At the r²SCAN+rVV10 shifted to the HSE06 gap level, Rb2NpI5Cl (space group I4mm) shows an ordinary index n_o at 589 nm (E ⊥ c) of 2.15 and a real part of the refractive index for E ∥ c at 589 nm of 2.17.